At the r2SCAN on HSE06 geometries level, Ga incorporated on the Sn sublattice next to Sb incorporated on the Sn sublattice in rutile SnO₂ [P4₂/mnm] (charge +1, spin 1/2, about Cs symmetry, nucleus: Sn with 6 O at 2.03 to 2.21 Å, 2.21 Å from the atom with the most spin) (remark: the isotropic part lacks core polarization) shows an isotropic component of the tin-119 hyperfine tensor of 114 MHz and an axial component b of the tin-119 hyperfine tensor (A∥ = A_iso + 2b) of 5.50 MHz.